Calculated properties

Crystal & System & Theory & Remark & Result \\
\hline
decomposition of surface-bound WBr₅ to surface-bound WBr₄ and bromine adatom on W(110) & - & optB88-vdW//rev-vdW-DF2 & this method puts whole depositions too far uphill & ΔEr (each adsorbed species calculated separately) -1.11 eV \\
clean molybdenum (110) surface & reaction Mo(MeCp)(CO)2(NO) → O* + C8H7MoNO2* (Mo(MeCp)(CO)2(NO) = dicarbonyl(methylcyclopentadienyl)(nitrosyl)molybdenum) at a full inhibitor layer of bis(dimethylamino)dimethylsilane (bound by SiMe2(NMe2)2 → SiC6H17N2* + ½ H2; 2.0 per nm²), less one molecule per cell,, 1.54 nm² cell & rev-vdW-DF2//r²SCAN+rVV10 & not checked against measurements & reaction energy to the adsorbed products, relative to the separated reactants -9.86 eV \\
a-HfO₂ with an OH site density of 6.7 sites/nm² & reaction [C4H10O3Si]H* + HfCp(NMe2)3 → [C4H10O3Si]Hf(C5H5)(NMe2)2* + HNMe2 (HfCp(NMe2)3 = (cyclopentadienyl)tris(dimethylamido)hafnium) at a full inhibitor layer of butyltrihydroxysilane (bound by Si(nBu)(OH)3 + OH* → SiC4H11O3* + H2O; 4.2 per nm²), less one molecule per cell,, 1.19 nm² cell & r²SCAN+rVV10 & not checked against measurements; one patch of a glass that a learned potential made; the reference layer relaxed to a lower form; the separated products may be too high & overall energy change of reaction from isolated reactants to isolated products -1.34 eV \\
reaction Ru(acac)(CO)* → Ru(acac)* + CO* on Ru(10-15) & acac: acetylacetonate & optB88-vdW//rev-vdW-DF2 & this method puts whole depositions too far uphill & ΔEr (each adsorbed species calculated separately) -0.06 eV \\
dissociation of adsorbed AlH₂(N(CH₃)₃) into adsorbed AlH(N(CH₃)₃) and an adsorbed H atom on the (111) surface of Ni & - & optB88-vdW//rev-vdW-DF2 & this method puts whole depositions too far uphill & ΔEr (each adsorbed species calculated separately) -0.17 eV \\
reaction NbCp(CO)4* → NbCp(CO)3* + CO* on Si-terminated NbSi2(10-12) & - & RPBE//rev-vdW-DF2 & this method puts whole depositions too far uphill; the surface itself rearranges & ΔEr (each adsorbed species calculated separately) -1.50 eV \\
AlH(CH₃)₂ + TaF₅ → AlH(CH₃)₂F + TaF₄ reaction with all species adsorbed on Al-terminated Al₃Ta(110) & - & RPBE//rev-vdW-DF2 & this method puts whole depositions too far uphill & ΔEr (each adsorbed species calculated separately) -0.66 eV \\
loss of one F atom from adsorbed RuF₄ to the surface, forming RuF₃* and F*, on Al-terminated RuAl(100) & - & rev-vdW-DF2 & this method puts whole depositions too far uphill & ΔEr (each adsorbed species calculated separately) 0.14 eV \\
the reaction AlH2(N(CH3)3)* → AlH(N(CH3)3)* + H* on Al/Ir-terminated IrAl(110) & - & rev-vdW-DF2 & this method puts whole depositions too far uphill; a bond is so stretched that an adsorbate may be little more than its pieces & ΔEr (each adsorbed species calculated separately) -0.18 eV \\
bare Si(100)-p(2×2) buckled-dimer surface & etch step (*Si)2(*SiBr)SiBr → the surface without it + SiBr2(g) (SiBr2 leaving, with its neighbour's Br; once the site has reacted with 1 Br2), 1.18 nm² cell & rev-vdW-DF2//r²SCAN+rVV10 & r2SCAN+rVV10 missed its lab check on desorption; for the first to leave a perfect terrace & net reaction energy after product desorption 4.82 eV; product desorption energy 2.35 eV \\
bare Pt(111) & reaction HfCpCl3 → Hf(C5H5)Cl2* + Cl* (HfCpCl3 = trichloro(cyclopentadienyl)hafnium), 1.07 nm² cell & RPBE//r²SCAN+rVV10 & not checked against measurements; its electronic state is in doubt & reaction energy to the adsorbed products, relative to the separated reactants 0.59 eV \\
reaction Ti(CH3NCH2)(N(CH3)2)* → Ti(N(CH3)2)* + CH3NCH2* on Si-terminated C49-TiSi2(021) (axes a < c < b) & - & r²SCAN+rVV10//rev-vdW-DF2 & this method puts whole depositions too far uphill & ΔEr (each adsorbed species calculated separately) 0.08 eV \\